DFT results

We ran rev-vdW-DF2 on a neutral vacant Te site (VTe) in rhombohedral ordered GeSe₀.₅Te₀.₅ (space group #160) (28-atom cell, from the pure elements) and found that its E_form is 2.38 eV.

When a neutral vacant Mg site (VMg) (6-fold site) in trigonal SrMg₅Bi₄ (space group #164) (40-atom cell, from the pure elements) is calculated with r2SCAN+D3(BJ) (remark: doubtful: it includes the strain energy of another functional's geometry), the E_form is 1.64 eV.

When a neutral Mg-on-La antisite (MgLa) in tetragonal Mg₆LaCu₂ (space group #123) (72-atom cell, from the pure elements) is calculated with PET-OMat-S (machine-learned potential), the E_form is 1.40 eV.

When a neutral Al-on-In antisite (AlIn) (next to 4 Sb) in triclinic In₃Al₃P₂Sb₄ (space group #1) (24-atom cell, from the pure elements) is calculated with PET-OMat-S (machine-learned potential), the E_form is -0.34 eV.

When a neutral Ge vacancy in Ni4Ga3Ge (space group R3) (32-atom cell, from the pure elements) is calculated with r2SCAN-L (remark: doubtful: it includes the strain energy of another functional's geometry), the E_form is 1.36 eV.

We ran r2SCAN on a neutral vacant Pt site (VPt) (next to 12 Pt) in monoclinic Pt₃Cu (space group #12) (36-atom cell, Pt-rich) and found that its E_form is 0.79 eV.

We ran LDA on a neutral In-on-Pd antisite (InPd) (next to 3 Hf, 3 In, 4 Pd and 1 Zr) in hexagonal HfZrPd₄In₂ (space group #187) (32-atom cell, from the pure elements) (remark: doubtful: it includes the strain energy of another functional's geometry) and found that its E_form is 0.71 eV.

When a neutral vacant Nb site (VNb) in trigonal Ta₃NbC₂N₂ (space group #156) (32-atom cell, from the pure elements) is calculated with r2SCAN, the E_form is 3.21 eV.

When a neutral Mg vacancy (next to 12 Mg) in Mg14InBi (space group P-6m2) (48-atom cell, from the pure elements) is calculated with r2SCAN (remark: doubtful), the E_form is 0.85 eV.

We ran HSE06 on a neutral Ti-on-La antisite (site 2 of 3) in La3Ti4O12 (space group Amm2) (38-atom cell, from the pure elements) (remark: doubtful: it includes the strain energy of another functional's geometry) and found that its E_form is 4.04 eV.

We ran HSE06 on a neutral Zr-on-Hf antisite (ZrHf) in rhombohedral Sc₄Hf₃ZrN₈ (space group #166) (32-atom cell, from the pure elements) (remark: doubtful: it includes the strain energy of another functional's geometry) and found that its E_form is -0.03 eV.

We ran r2SCAN on a neutral vacant Ge site (VGe) (site 6 of 8) in monoclinic Sn₅Ge₈Si (space group #8) (42-atom cell, from the pure elements) (remark: doubtful: it includes the strain energy of another functional's geometry) and found that its E_form is 1.58 eV.

We ran PET-MAD-S 1.6 (machine-learned potential) on a neutral B interstitial defect (Bᵢ) in monoclinic TaMo₂RuGe₈ (space group #6) (24-atom cell, from the pure elements) and found that its E_form is 1.96 eV.

When a neutral Sr-on-Ba antisite (14-fold site) in Ba2Sr2Cu (space group P4/mmm) (30-atom cell, from the pure elements) is calculated with vdW-DF2 (remark: doubtful: it includes the strain energy of another functional's geometry), the E_form is -0.06 eV.

When a neutral Cu-on-Pt antisite (next to 4 Hf and 8 Pt) in HfPt6Cu (space group P4/mmm) (32-atom cell, from the pure elements) is calculated with PET-MAD-S 1.6 (machine-learned potential), the E_form is 0.52 eV.

When a neutral vacant Pt site (VPt) (next to 6 Al, 2 Pt, 2 Ta and 2 Ti) in orthorhombic TiTaPt₂Al₄ (space group #25) (32-atom cell, from the pure elements) is calculated with PBEsol, the E_form is 2.93 eV.

When a neutral vacant P site (VP) (site 4 of 4) in rhombohedral InAl₄P₄Sb (space group #160) (40-atom cell, from the pure elements) is calculated with r2SCAN+D3(BJ)-ATM (remark: doubtful), the E_form is 4.00 eV.

We ran rVV10 on a neutral Te-on-Se antisite (TeSe) (site 4 of 7) in monoclinic W₃MoSe₇Te (space group #6) (24-atom cell, from the pure elements) and found that its E_form is 0.82 eV.

We ran r2SCAN on a neutral vacant Hf site (VHf) (site 2 of 3) in trigonal Hf₅ZrC₂N₄ (space group #164) (36-atom cell, from the pure elements) and found that its E_form is 1.75 eV.

We ran r2SCAN on a neutral Al vacancy (site 1 of 3) in In2Ga2Al3N7 (space group R3m) (42-atom cell, from the pure elements) and found that its E_form is 8.67 eV.

When a neutral Se interstitial in Hg6SSe5 (space group Cm) (24-atom cell, from the pure elements) is calculated with mBEEF (remark: doubtful: it includes the strain energy of another functional's geometry), the E_form is 1.51 eV.

We ran HSE06 on a neutral vacant Bi site (VBi) in trigonal PdSn₆Bi₂ (space group #157) (27-atom cell, from the pure elements) (remark: doubtful: it includes the strain energy of another functional's geometry) and found that its E_form is 0.23 eV.

When a neutral N interstitial in BaSr (space group P63/mmc) (36-atom cell, Ba-rich) is calculated with PET-OMAD-S (machine-learned potential), the E_form is -1.38 eV.

We ran PET-OMat-S (machine-learned potential) on a neutral Se-on-Pt antisite (SePt) (site 2 of 5) in trigonal Pt₅S₂Se₃Te₅ (space group #156) (60-atom cell, from the pure elements) (remark: doubtful: it includes the strain energy of another functional's geometry) and found that its E_form is 1.90 eV.

We ran MACE-MPA-0 (machine-learned potential) on a neutral vacant Cu site (VCu) in trigonal CaYCu₂Ge₂ (space group #164) (24-atom cell, from the pure elements) (remark: doubtful: it relaxed to a cell whose proportions differ from the given one's by over 8%) and found that its E_form is 0.98 eV.

We ran PBEsol on a neutral vacant Zn site (VZn) (4-fold site) in tetragonal MgLa₂Zn₃Al₄ (space group #115) (30-atom cell, from the pure elements) and found that its E_form is 2.23 eV.

We ran HSE06 on a neutral vacant H site (VH) in tetragonal Ba₈Sb₄OH₂ (space group #139) (30-atom cell, from the pure elements) (remark: doubtful: it includes the strain energy of another functional's geometry) and found that its E_form is 1.05 eV.

When a neutral vacant O site (VO) (next to 4 Zn) in monoclinic MgZn₅O₆ (space group #3) (24-atom cell, from the pure elements) is calculated with SevenNet-l3i5 (machine-learned potential), the E_form is 4.06 eV.

When a neutral H interstitial defect (Hᵢ) in hexagonal Ti₃Cr₂Si₃ (space group #193) (32-atom cell, from the pure elements) is calculated with r2SCAN+rVV10, the E_form is -0.58 eV.

When a neutral vacant Cu site (VCu) (next to 7 Cu, 1 Ni and 4 Pt) in orthorhombic Pt₃NiCu₄ (space group #38) (32-atom cell, from the pure elements) is calculated with r2SCAN+rVV10 (remark: doubtful: it includes the strain energy of another functional's geometry), the E_form is 1.51 eV.

We ran LDA on a neutral Pt-on-Au antisite (PtAu) in rhombohedral Sc₄Pt₂AuAg (space group #166) (32-atom cell, from the pure elements) (remark: doubtful: it includes the strain energy of another functional's geometry) and found that its E_form is -0.74 eV.

We ran PBEsol on a neutral Zn vacancy in CaZnIn (space group P31m) (27-atom cell, from the pure elements) and found that its E_form is 0.99 eV.